Computed values

compound & symmetry & system & functional & remark & result \\
\hline
tetragonal aurous iodide (AuI) & P42/ncm, #138 & +3% equibiaxial strain in (001) & PET-OMat-S+D3(BJ) (machine-learned potential) & - & E(ε) − E(0) 2.915 meV per atom; average in-plane stress (tensile positive) 0.427 GPa \\
tetragonal ZrNbO4 & P4/mmm, #123 & - & r2SCAN & - & formation energy -3.10 eV atom⁻¹ \\
trigonal Ga3PAsSb & P3m1, #156 & - & LDA & doubtful & DOS within ~0.2 eV of EF 0.028 states/eV per atom \\
tetragonal La2FeAlO6 & P4/mmm, #123 & - & r2SCAN & doubtful & largest on-site spin moment 2.339 μB \\
tetragonal Ca2GaTaO6 & I4/m, #87 & at the lattice parameters of Sr2GaTaO6 & PBEsol & - & lowest zone-center optical phonon frequency (negative if imaginary) -127.6 cm^-1; orientationally averaged electronic relative permittivity εr,∞ 4.613; n_avg (long-wavelength limit, mean over directions) 2.148; double refraction (ne − no) 0.028 \\
orthorhombic Mg2Cd3Hg3Se8 & P222, #16 & - & PBE & - & electron effective mass m* 0.05 m₀ \\
rhombohedral InBNAs & R3m, #160 & - & LDA & - & DOS within ~0.2 eV of EF 0.031 states/eV per atom \\
tetragonal RuFeAl2 & P4/mmm, #123 & at 6 GPa & PBEsol & doubtful & magnetic moment per atom 0.20 μB/atom \\
orthorhombic ZrFeGe2 & Immm, #71 & - & PBE & - & atomic volume 15.7 Å^3/atom \\
orthorhombic ordered Ta0.25Nb0.75W & Cmmm, #65 & +2.25% shear deformation between [001] and [010] & rSCAN & - & calculated VBM–CBM gap 0.00 eV \\
rhombohedral Ga4P2AsSb & R3m, #160 & at the lattice parameters of In4P2AsSb & PBE & without LO-TO splitting & highest-frequency Γ mode without LO–TO splitting 260 cm^-1 \\
ScGaN2 & P4/mmm & - & r2SCAN & - & formation energy -1.11 eV atom⁻¹ \\